crystal & system & theory & remark & quadrupole coupling C_Q of ⁷¹Ga [MHz] \\
\hline
InGaZnO₄ in a low-density amorphous state at 4.75 g/cm³ & Ga atom (bonded to 4 O; 3.53 Å from the defect) at an O vacancy (charge 0; the missing O was bonded to 2 In, 1 Ga and 1 Zn; nearest metals Ga at 2.0 Å, Zn at 2.5 Å, In at 2.6 Å, In at 2.9 Å and Zn at 3.3 Å) & HSE06 on r²SCAN geometries & such values missed their lab check; a learned potential made the glass & 17.5 \\